First-principles data

Sc adatom on a free-standing 1T-PtSe2 monolayer with a nearest-neighbour Se divacancy across the layer, one vacancy in the top and one in the bottom face, adsorbed state, relaxed by r²SCAN+rVV10 → atoms-in-molecules (AIM) charge on Sc 1.62 e, Hirshfeld spin moment of Sc 0.14 μB, N↑ − N↓ 1 μB, nearest-neighbor Sc–Pt distance 2.48 Å